Computed values

compound & symmetry & method & result \\
\hline
Sr$_{8}$RuIr$_{3}$ intermetallic & Pm$\bar{3}$m & LDA & density of states within about 0.4 eV of the Fermi energy 0.673 states/eV per atom \\
tantalum tin selenide (TaSnSe$_{4}$) & P2/m & r²SCAN & density of states within about 0.4 eV of the Fermi energy 0.330 states/eV per atom \\
Pd$_{3}$Zn intermetallic & R$\bar{3}$m & r²SCAN+SOC & density of states within about 0.4 eV of the Fermi energy 0.829 states/eV per atom \\
Y$_{3}$ZnCd$_{2}$In$_{6}$ intermetallic & C2/m & HSEsol+SOC & density of states within about 0.4 eV of the Fermi energy 0.291 states/eV per atom; alloy formation enthalpy from the P4/mmm parent compounds YZnIn$_{2}$ and YCdIn$_{2}$ 2.716 meV/atom \\